DFT results

With r2SCAN meta-GGA, we obtain for orthorhombic BaCaO2 (space group Pnma) (temp. 600 K) a phonon frequency below which 50% of the heat is carried for a grain size of 100 nm of 68 cm^-1 and a phonon frequency below which 90% of the heat is carried for a grain size of 100 nm of 324 cm^-1.
With r2SCAN meta-GGA, we obtain for monoclinic Cu2FO4P (space group C2/c) (temp. 300 K) a phonon frequency below which 50% of the heat is carried for a grain size of 100 nm of 117 cm^-1 and a phonon frequency below which 90% of the heat is carried for a grain size of 100 nm of 368 cm^-1.
With r2SCAN meta-GGA, we obtain for tetragonal BeO4S (space group I-4) (temp. 300 K) a phonon frequency below which 50% of the heat is carried for a grain size of 100 nm of 127 cm^-1 and a phonon frequency below which 90% of the heat is carried for a grain size of 100 nm of 255 cm^-1.
Calculations on monoclinic Ca2O7P2 (space group P21/c) (temp. 300 K) with r2SCAN meta-GGA yield a phonon frequency below which 50% of the heat is carried for a grain size of 100 nm of 66 cm^-1 and a phonon frequency below which 90% of the heat is carried for a grain size of 100 nm of 255 cm^-1.
Calculations on monoclinic As2CuMgO7 (space group P21/c) (temp. 300 K) with r2SCAN meta-GGA yield a phonon frequency below which 50% of the heat is carried for a grain size of 100 nm of 63 cm^-1 and a phonon frequency below which 90% of the heat is carried for a grain size of 100 nm of 232 cm^-1.
With r2SCAN meta-GGA, we obtain for orthorhombic La2O5Sr2 (space group Cmce) (temp. 300 K) a phonon frequency below which 50% of the heat is carried for a grain size of 100 nm of 71 cm^-1 and a phonon frequency below which 90% of the heat is carried for a grain size of 100 nm of 326 cm^-1.
Calculations on orthorhombic AsLi3O4 (space group Pmn21) (temp. 300 K) with r2SCAN meta-GGA yield a phonon frequency below which 50% of the heat is carried for a grain size of 100 nm of 107 cm^-1 and a phonon frequency below which 90% of the heat is carried for a grain size of 100 nm of 277 cm^-1.
Calculations on rhombohedral CoGeTe3 (space group R-3) (temp. 300 K) with r2SCAN+rVV10 yield a phonon frequency below which 50% of the heat is carried for a grain size of 100 nm of 53 cm^-1 and a phonon frequency below which 90% of the heat is carried for a grain size of 100 nm of 83 cm^-1.
Calculations on triclinic AlAs2KO7 (space group P-1) (temp. 600 K) with r2SCAN meta-GGA yield a phonon frequency below which 50% of the heat is carried for a grain size of 100 nm of 118 cm^-1 and a phonon frequency below which 90% of the heat is carried for a grain size of 100 nm of 449 cm^-1.
Calculations on tetragonal GaIr2SbTa2 (space group I-42d) (temp. 600 K) with r2SCAN meta-GGA yield a phonon frequency below which 50% of the heat is carried for a grain size of 100 nm of 83 cm^-1 and a phonon frequency below which 90% of the heat is carried for a grain size of 100 nm of 144 cm^-1.
With r2SCAN+rVV10, we obtain for tetragonal AmBrO (space group P4/nmm) (temp. 600 K) a phonon frequency below which 50% of the heat is carried for a grain size of 100 nm of 62 cm^-1 and a phonon frequency below which 90% of the heat is carried for a grain size of 100 nm of 357 cm^-1.
Calculations on Ni5O8 (space group C2/m) (at 600 K) with r2SCAN+U yield a phonon frequency below which 50% of the heat is carried for a grain size of 100 nm of 117 cm^-1 and a phonon frequency below which 90% of the heat is carried for a grain size of 100 nm of 279 cm^-1.
Calculations on zinc-blende BePo (temp. 600 K) with r2SCAN meta-GGA yield a phonon frequency below which 50% of the heat is carried for a grain size of 100 nm of 67 cm^-1 and a phonon frequency below which 90% of the heat is carried for a grain size of 100 nm of 98 cm^-1.
Calculations on cubic AsK3S3 (space group P213) (temp. 300 K) with r2SCAN+rVV10 yield a phonon frequency below which 50% of the heat is carried for a grain size of 100 nm of 31 cm^-1 and a phonon frequency below which 90% of the heat is carried for a grain size of 100 nm of 127 cm^-1.
With r2SCAN meta-GGA, we obtain for tetragonal Hf2La2O5Se2 (space group I4/mmm) (temp. 600 K) a phonon frequency below which 50% of the heat is carried for a grain size of 100 nm of 78 cm^-1 and a phonon frequency below which 90% of the heat is carried for a grain size of 100 nm of 322 cm^-1.
With r2SCAN meta-GGA, we obtain for rhombohedral Cr3Mg2ScSe8 (space group R-3m) (temp. 300 K) a phonon frequency below which 50% of the heat is carried for a grain size of 100 nm of 58 cm^-1 and a phonon frequency below which 90% of the heat is carried for a grain size of 100 nm of 129 cm^-1.
Calculations on Cr3B7O13Br (space group F-43c) (at 600 K) with r2SCAN+U yield a phonon frequency below which 50% of the heat is carried for a grain size of 100 nm of 78 cm^-1 and a phonon frequency below which 90% of the heat is carried for a grain size of 100 nm of 773 cm^-1.
With r2SCAN meta-GGA, we obtain for CaTaAsO6 (space group P-31c) (at 600 K) a phonon frequency below which 50% of the heat is carried for a grain size of 100 nm of 72 cm^-1 and a phonon frequency below which 90% of the heat is carried for a grain size of 100 nm of 213 cm^-1.
Calculations on cubic Cr4InMnSe8 (space group F-43m) (temp. 300 K) with r2SCAN meta-GGA yield a phonon frequency below which 50% of the heat is carried for a grain size of 100 nm of 54 cm^-1 and a phonon frequency below which 90% of the heat is carried for a grain size of 100 nm of 124 cm^-1.
With r2SCAN meta-GGA, we obtain for GaCr3HfSe8 (space group R3m) (at 600 K) a phonon frequency below which 50% of the heat is carried for a grain size of 100 nm of 45 cm^-1 and a phonon frequency below which 90% of the heat is carried for a grain size of 100 nm of 105 cm^-1.
Calculations on cubic AgCo5S8 (space group F-43m) (temp. 300 K) with r2SCAN meta-GGA yield a phonon frequency below which 50% of the heat is carried for a grain size of 100 nm of 74 cm^-1 and a phonon frequency below which 90% of the heat is carried for a grain size of 100 nm of 213 cm^-1.
With r2SCAN meta-GGA, we obtain for tetragonal AsFeLaO (space group P4/nmm) (temp. 600 K) a phonon frequency below which 50% of the heat is carried for a grain size of 100 nm of 78 cm^-1 and a phonon frequency below which 90% of the heat is carried for a grain size of 100 nm of 356 cm^-1.
With r2SCAN meta-GGA, we obtain for orthorhombic Mo2N6Sr3 (space group Imm2) (temp. 300 K) a phonon frequency below which 50% of the heat is carried for a grain size of 100 nm of 79 cm^-1 and a phonon frequency below which 90% of the heat is carried for a grain size of 100 nm of 314 cm^-1.
Calculations on NiCoMnF6 (space group P42nm) (at 300 K) with r2SCAN+U yield a phonon frequency below which 50% of the heat is carried for a grain size of 100 nm of 91 cm^-1 and a phonon frequency below which 90% of the heat is carried for a grain size of 100 nm of 214 cm^-1.
Calculations on monoclinic P2S7 (space group P21/c) (temp. 300 K) with r2SCAN+rVV10 yield a phonon frequency below which 50% of the heat is carried for a grain size of 100 nm of 40 cm^-1 and a phonon frequency below which 90% of the heat is carried for a grain size of 100 nm of 208 cm^-1.
With r2SCAN meta-GGA, we obtain for monoclinic O13Rb2Ti6 (space group C2/m) (temp. 300 K) a phonon frequency below which 50% of the heat is carried for a grain size of 100 nm of 98 cm^-1 and a phonon frequency below which 90% of the heat is carried for a grain size of 100 nm of 333 cm^-1.
With r2SCAN+U, we obtain for rhombohedral B4Mn3O12Y (space group R3) (temp. 600 K) a phonon frequency below which 50% of the heat is carried for a grain size of 100 nm of 83 cm^-1 and a phonon frequency below which 90% of the heat is carried for a grain size of 100 nm of 278 cm^-1.
With r2SCAN meta-GGA, we obtain for monoclinic B2CaO6Sr2 (space group C2/m) (temp. 300 K) a phonon frequency below which 50% of the heat is carried for a grain size of 100 nm of 78 cm^-1 and a phonon frequency below which 90% of the heat is carried for a grain size of 100 nm of 284 cm^-1.
Calculations on tetragonal Ga2MnSe4 (space group I-42m) (temp. 300 K) with r2SCAN meta-GGA yield a phonon frequency below which 50% of the heat is carried for a grain size of 100 nm of 53 cm^-1 and a phonon frequency below which 90% of the heat is carried for a grain size of 100 nm of 99 cm^-1.
With r2SCAN+U, we obtain for rhombohedral MgMn2O6Sn (space group R3) (temp. 600 K) a phonon frequency below which 50% of the heat is carried for a grain size of 100 nm of 87 cm^-1 and a phonon frequency below which 90% of the heat is carried for a grain size of 100 nm of 231 cm^-1.
With r2SCAN meta-GGA, we obtain for BaRh(PO4)2 (space group C2/m) (at 600 K) a phonon frequency below which 50% of the heat is carried for a grain size of 100 nm of 128 cm^-1 and a phonon frequency below which 90% of the heat is carried for a grain size of 100 nm of 442 cm^-1.
Calculations on tetragonal Mg6MnO8Zn (space group P4/mmm) (temp. 600 K) with r2SCAN+U yield a phonon frequency below which 50% of the heat is carried for a grain size of 100 nm of 126 cm^-1 and a phonon frequency below which 90% of the heat is carried for a grain size of 100 nm of 373 cm^-1.